Simulation summary

H₃PO₄ attack on the Si-O bond of Si(C(CH₃)₃)(OH)₂-OSiH₃ in water (cluster model of a low-k dielectric or a silane monolayer) (3 further explicit waters, etchant at 1 mol/L, associative path) was studied in LC-ωPBE-D3(BJ)/SMD//B3LYP-D4 (remark: this method missed its lab check), where its Gibbs free energy barrier at 25 °C (largest rise from the reactants or any preceding minimum) equals 98.6 kJ mol⁻¹ and its log10 of the reaction rate per bond in 1/s from the Eyring equation at 25 °C with 1 M etchant equals -4.5.
the Si–Si oxidation reaction between the HO₂⁻ anion and the SiF₃–SiH₂OH molecular cluster model of silicon in water (3 further explicit waters, etchant at 1 mol/L, multistep oxidation) was studied in PBE0-D3(BJ)/SMD//B3LYP-D4 (remark: this method missed its lab check), where its maximum Gibbs energy rise from the reactants or any on- or off-path minimum to a later transition state at 25 °C equals 51.9 kJ mol⁻¹ and its log10 of the reaction rate per bond in 1/s from the Eyring equation at 25 °C with 1 M etchant equals 3.7.
the oxidative attack of H₂O₂ on the Ge–Se bond of the GeH₂(OH)–SeGeH₃ cluster model of GeSe in water (3 further explicit waters, etchant at 1 mol/L, a second alternative to the lowest path found, multistep oxidation) was studied in LC-ωPBE-D3(BJ)/SMD//B3LYP-D4 (remark: this method missed its lab check), where its Gibbs free energy barrier at 25 °C (largest rise from the reactants or any preceding minimum) equals 171.6 kJ mol⁻¹.
the aqueous cleavage of the Si-O bond of SiF3-OHf(OH)3 (a cluster model of a silicate of Hf) by HF2⁻ (3 further explicit waters, etchant at 1 mol/L, an alternative to the lowest path found, associative path) was studied in r2SCAN-D4/SMD//B3LYP-D4 (remark: this method missed its lab check; the metal has fewer neighbors than in many solids, so may react far more easily than its film; the metal may hold too few waters; forms with a further bridge, which can be much lower, were left out), where its Gibbs free energy barrier at 25 °C (largest rise from the reactants or any preceding minimum) equals 54.0 kJ mol⁻¹.